At the r²SCAN ΔSCF on r²SCAN+rVV10 geometries level, a surface Hf atom (bonded to 6 O, and to Cl of the adsorbate; 3.1 Å below the adsorbate-free surface's top heavy atom) beside the adsorbed product of the step O-H* + O-HfCl3* → (O)2HfCl2* + HCl (earlier: HfCl4 binds at O-H and loses Cl as HCl) on a-HfO2 (6.7 OH/nm²) (surface concentration Γ = 0.84 nm⁻²) (remark: its lab check passed, but had no case like this; one small patch, and a learned potential made the glass; its calibration, in a metal, may not carry over; the product may have lower forms; less sure for a transition metal in a compound) shows a core-level Hf 4f7/2 binding energy (from the vacuum level of the adsorbate-free surface, calibrated to one measured line) of 20.95 eV.